formula	symmetry	theory	calculated band gap Eg [eV]
cubic cobalt scandium telluride CoScTe	#216	HSE06	1.30